DFT results

- CdZnTe2 [R3m, #160], uniaxial [11-20] strain of +1%: bond-order (force field) cell volume per atom 30.8 Å^3/atom
- Au2Cu [P-3m1, #164], +0.75% (0001) biaxial strain: AM05 cell volume per atom 15.4 Å^3/atom